According to LDA, the W(Pt) defect in fluorite-type PtAl2 (1 of 8 replaced) has a density of states N(E) averaged over approximately E_F ± 0.4 eV of 0.474 states/eV per atom.
According to r2SCAN, As substituting for N (next to 4 Ta) in ZrTa2N4 [Cmcm] (4.17% As) (remark: doubtful: the cells may differ in a second way, such as a distortion that only some of them made, so their differences needn't come from the stated change) has a density of states N(E) averaged over approximately E_F ± 0.4 eV of 0.222 states/eV per atom.
At the PBEsol level, Cu substituting for Fe in FePd3 [P63/mmc] (1 in 6) shows a density of states N(E) averaged over approximately E_F ± 0.4 eV of 0.914 states/eV per atom, a spin polarisation of the electronic states near the Fermi level of -34.50 %, a net spin magnetization integrated over the cell of 21.51 μB and a maximum local spin moment of 3.288 μB.
At the HISS level, the Ni(Co) defect (6-fold site) in cubic Zr4Co7Ge6 [No. 229] (1 of 14 replaced) shows a density of states N(E) averaged over approximately E_F ± 0.4 eV of 0.335 states/eV per atom.
According to r2SCAN+rVV10, WC-type RuB has a density of states N(E) averaged over approximately E_F ± 0.4 eV of 0.277 states/eV per atom.
At the PBEsol level, tetragonal Sc2PdCu [No. 123] shows a density of states N(E) averaged over approximately E_F ± 0.4 eV of 0.782 states/eV per atom.
According to PBEsol, TaV3Fe4P4 [Pm] has a density of states N(E) averaged over approximately E_F ± 0.4 eV of 0.751 states/eV per atom and an alloy formation enthalpy from the Pnma parent compounds VFeP and TaFeP of 4.613 meV atom⁻¹.
According to PBEsol, orthorhombic PdAu3 [No. 25] has a density of states N(E) averaged over approximately E_F ± 0.4 eV of 0.385 states/eV per atom.
According to PBEsol, cubic Mo4Cr3WMn4Al4 [No. 215] has a density of states N(E) averaged over approximately E_F ± 0.4 eV of 0.815 states/eV per atom, a spin polarisation of the electronic states near the Fermi level of -42.39 %, a maximum local spin moment of 1.308 μB, an alloy formation enthalpy from the F-43m parent compounds MoCrMnAl and MoWMnAl of 8.502 meV atom⁻¹, a G_H of 95.26 GPa and a Hill Young's modulus E_H of 249.7 GPa.
According to HSE06, InPd2SnBi [C2/m] has a density of states N(E) averaged over approximately E_F ± 0.4 eV of 0.339 states/eV per atom.
According to HSE06, FeAl2B2 [P4/mbm] has a density of states N(E) averaged over approximately E_F ± 0.4 eV of 0.228 states/eV per atom, a spin polarisation of the electronic states near the Fermi level of -34.46 % and a maximum local spin moment of 1.826 μB.
At the HSE06 level, cubic MgIr2In [No. 225] shows a density of states N(E) averaged over approximately E_F ± 0.4 eV of 0.240 states/eV per atom.